Within hybrid DFT (HSE06), Rh4Co intermetallic [C2/m, monoclinic] (remark: doubtful) is found to have a volume of 13.4 Å³/atom.
Within AM05, ordered KSe0.25S0.75 [P3m1, trigonal] is found to have a volume of 31.6 Å³/atom.
Within DFT (r2SCAN), Na2CuPS4 [I-42m, tetragonal] (remark: doubtful) is found to have a hole mass (harmonic mean over directions) of 1.510 m_e.
Within vdW-DF-cx, LaCl2I [R-3m, rhombohedral] (remark: without LO-TO splitting) is found to have a top optical phonon of 265 cm-1.
Within PET-OMat-S (machine-learned potential), cobalt bismuth selenide (CoBiSe) [Pmn21, orthorhombic] (remark: without LO-TO splitting) is found to have a top optical phonon of 240 cm-1.
Within optB88-vdW, CaRh2GaSi [I4mm] is found to have a volume of 17.8 Å³/atom.
NbCu [Cmcm] was studied in DFT-PBEsol, where its density of states within about 0.2 eV of the Fermi level equals 0.682 states/eV per atom, its shear modulus (Hill average) equals 46.81 GPa, its Young's modulus (Hill average) equals 129.3 GPa, its Drude plasma energy (mean over directions) equals 5.456 eV, its resistivity times mean free path, ρλ (mean over directions) equals 8.725 10⁻¹⁶ Ω m² and its Poisson's ratio (Hill average) equals 0.381.
Within WC, RbMgH2F [P4/mmm] is found to have a bulk modulus of 43 GPa.
Within rVV10, hafnium tin sulfide (HfSn2S6) [P-31m, trigonal] (on the lattice of HfTi2S6) (remark: without LO-TO splitting) is found to have a top optical phonon of 354 cm-1.
Within hybrid DFT (HSE06), calcium tin lead telluride (Ca3SnPb2Te6) [C2/m, monoclinic] is found to have a theoretical band gap of 1.03 eV.
Within MS0, In3GaTe2SeS [Cm] (remark: doubtful: it includes the strain energy of another functional's geometry) is found to have an energy of mixing from In3GaTe2Se2 and In3GaTe2S2 in the Cm structure of -3.017 meV/atom.
Within DFT (r2SCAN), lanthanum silver copper silicide (La2AgCuSi2) [P-6m2, hexagonal] (remark: doubtful) is found to have a phonon-limited resistivity at 300 K of 64.2 μΩ cm.